Calculated properties

[DFT-PBEsol] Co2PtNi3 (Amm2, #38): lattice constant a = 4.071 Å, lattice constant b = 2.570 Å, lattice constant c = 13.02 Å, density = 11.92 g/cm³, mean distance to the nearest neighbour = 2.450 Å, shortest distance between two atoms = 2.416 Å
[DFT-r2SCAN] Ca5Mg (P-62m, #189): lattice constant a = 6.608 Å, lattice constant c = 6.184 Å
[DFT-r2SCAN] Ca2LaN2 (R-3m, #166): lattice constant a = 3.675 Å, lattice constant c = 28.60 Å, density = 3.680 g/cm³, mean distance to the nearest neighbour = 2.487 Å, shortest distance between two atoms = 2.453 Å
[DFT-PBEsol] L12 NbRu3, substitutional Cr on the Ru site, site fraction 1/24: lattice constant a = 3.850 Å, mean distance from the doped site to its 12 nearest neighbours = 2.717 Å, change in volume per atom = -0.124 %
[DFT-r2SCAN] V4SnC2Se (P-6m2, #187): lattice constant a = 3.154 Å, lattice constant c = 11.95 Å, density = 6.864 g/cm³, mean distance to the nearest neighbour = 2.223 Å, shortest distance between two atoms = 2.048 Å
[DFT-r2SCAN] Hf2TiPd2Ni2Sb4 (P1), Co substituting for Ni (site 1 of 2), 1 in 6: lattice constant a = 4.073 Å, lattice constant b = 6.780 Å, lattice constant c = 7.611 Å, mean distance from the doped site to its 9 nearest neighbours = 2.640 Å, change in volume per atom = -0.241 %
[DFT-HSE06] Ba2LaTaO6 (R-3, #148), substitutional N on the O site, site fraction 1/18: lattice constant a = 6.157 Å, lattice constant c = 14.86 Å, mean distance from the doped site to its nearest neighbour = 2.081 Å, change in volume per atom = 0.626 %
[DFT-PBEsol] Hf2Fe12P7 (P-6, #174), substitutional Ta on the Hf site (18-fold site), site fraction 1/4: lattice constant a = 8.726 Å, lattice constant c = 3.526 Å, mean distance from the doped site to its 18 nearest neighbours = 2.870 Å, change in volume per atom = -0.447 %
[DFT-r2SCAN] beta-NbPt3, substitutional Mn on the Pt site (site 1 of 4), 4.17% Mn doping: lattice constant a = 4.886 Å, lattice constant b = 5.567 Å, lattice constant c = 9.346 Å, mean distance from the doped site to its 12 nearest neighbours = 2.787 Å, change in volume per atom = -0.078 %
[DFT-r2SCAN] GaAl5N5P (Cm, #8): lattice constant a = 11.87 Å, lattice constant b = 3.240 Å, lattice constant c = 7.718 Å
[DFT-r2SCAN] Be2CuGaTe4 (I-42m, #121), substitutional Sb on the Te site, site fraction 1/16: lattice constant a = 5.818 Å, lattice constant c = 11.78 Å, mean distance from the doped site to its 4 nearest neighbours = 2.504 Å, change in volume per atom = -0.182 %
[DFT-r2SCAN] Sc6ZnGeN8 (P-42m, #111): lattice constant a = 4.815 Å, lattice constant c = 9.527 Å